According to HSE06, Li₂NaF₃ [Immm, no. 71] has a lowest optical phonon at the zone centre (negative if imaginary) of 21.19 cm⁻¹.
According to AM05, Cu₂Be [I4/mmm, no. 139] has a lowest optical phonon at the zone centre (negative if imaginary) of 190.5 cm⁻¹.